Computed values

r²SCAN run on La₅Ag₄Ga (space group P4/mmm) (remark: metallic, and in good metals electrons carry most of the heat) finished: K/μ = 3.13, longitudinal sound velocity = 3.28 km/s, sound velocity vT (shear mode) = 1.55 km/s, vm = 1.75 km/s, Debye temperature = 172 K, κL,min = 0.39 W/m-K
r²SCAN run on Nb₃Mn₃N (space group I4₁md) (remark: metallic, and in good metals electrons carry most of the heat) finished: K/μ = 1.30, longitudinal sound velocity = 6.39 km/s, sound velocity vT (shear mode) = 3.94 km/s, vm = 4.35 km/s, Debye temperature = 537 K, κL,min = 1.4 W/m-K
r²SCAN run on CsCr₅S₈ (space group C2/m) finished: K/μ = 1.60, longitudinal sound velocity = 5.43 km/s, sound velocity vT (shear mode) = 3.17 km/s, vm = 3.52 km/s, Debye temperature = 391 K, κL,min = 0.91 W/m-K
r²SCAN+U run on Bi₁₁Co₂O₂₀ (space group P1) finished: K/μ = 1.54, longitudinal sound velocity = 3.15 km/s, sound velocity vT (shear mode) = 1.86 km/s, vm = 2.06 km/s, Debye temperature = 243 K, κL,min = 0.60 W/m-K